a substrate-free cubic CeO₂ film (Fm-3m fluorite phase, (100) orientation, 6 cation layers) (with 1 H2O taken up on each face per 29 Å² cell) was studied in r2SCAN+rVV10 (remark: not checked against measurements), where its surface excess stress parallel to the cell edge of length 5.43 Å (positive values indicate tension) equals -0.21 N/m, its transverse surface stress (90° to the 5.43 Å cell axis, tensile > 0) equals -0.22 N/m and its magnitude of the surface shear stress along the 5.43 Å cell edge equals 0.71 N/m.